Simulation summary

formula  case  method  remark  thermochemical threshold energy at 0 K [eV]
gas-phase dissociative ionization e⁻ + (SiMe2OMe)2O → CH3OSi(CH3)2OSi(CH3)2OCH2 + H⁺ + 2 e⁻  parent molecule: 1,3-dimethoxytetramethyldisiloxane  ωB97M-V//ωB97X-D3(BJ)  not checked against measurements  17.50
the gas-phase dissociative ionization e⁻ + Sn(O)H → SnO⁺ + H + 2 e⁻  -  B2GP-PLYP-D3(BJ)//ωB97X-D3(BJ)  not checked against measurements  10.14
the gas-phase dissociative ionization e⁻ + Al(OH2) → Al + H2O⁺ + 2 e⁻  -  ωB97M-V//ωB97X-D3(BJ)  not checked against measurements; a structure keeps a stray imaginary mode; the neutral has a lower form  12.79
dissociative ionization of gaseous SiHBr2 into SiBr2 + H⁺ + 2 e⁻ by electron impact  -  r2SCAN-D4//ωB97X-D3(BJ)  not checked against measurements  15.82
ScS(g) + e⁻ → Sc(g) + S⁻(g)  -  PBE0-D3(BJ)//ωB97X-D3(BJ)  not checked against measurements  2.92
S atom loss on electron ionization of gaseous CrS3 leaving a rearranged CrS2⁺ cation and 2 free electrons  -  ωB97M-V//ωB97X-D3(BJ)  not checked against measurements; unsure, as CCSD(T) disagrees; spin-contaminated  9.20
gas-phase ion-pair formation e⁻ + Si(nPr)Cl → Si(nPr)⁺ + Cl⁻ + e⁻  -  PBE0-D3(BJ)//ωB97X-D3(BJ)  not checked against measurements  7.61
gas-phase EI fragmentation SeHBr + e⁻ → [SeH]⁺ + Br + 2e⁻  -  B2GP-PLYP-D3(BJ)//ωB97X-D3(BJ)  not checked against measurements  11.74